Task: estimate the PBEsol result for TaN (P6₃mc, hexagonal).
Answer: formation energy per atom -0.94 eV atom⁻¹
When TaN (phase not stated) is measured, the formation enthalpy is -58.2 kcal/mol (298 K).

Task: estimate the PBE result for AlCrNbC (P6₃mc, hexagonal).
Answer: formation energy per atom -0.34 eV atom⁻¹

Task: estimate the MACE-MPA-0 (machine-learned potential) result for Ti₂YCsO₆ (P4/mmm, tetragonal).
Answer: formation energy per atom -2.98 eV atom⁻¹

Task: estimate the PBEsol result for NiPtIr₂Si₄ (Pm, monoclinic).
Answer: formation energy per atom -0.73 eV atom⁻¹

Q: What does PET-OMat-S+D3(BJ) (machine-learned potential) give for B2AsSb (P3m1)?
A: The formation energy per atom is 0.25 eV atom⁻¹.

Task: estimate the MACE-MPA-0 (machine-learned potential) result for ZnKCsSe₂ (P-4m2, tetragonal).
Answer: formation energy per atom -0.57 eV atom⁻¹

Q: What does PBEsol give for ordered Mg₀.₅Zn₀.₅O (P3m1, trigonal)?
A: The formation energy per atom is -2.10 eV atom⁻¹.

Q: What does TPSS give for LiSbSe2 (P3m1) (remark: doubtful: it includes the strain energy of another functional's geometry)?
A: The formation energy per atom is -0.59 eV atom⁻¹.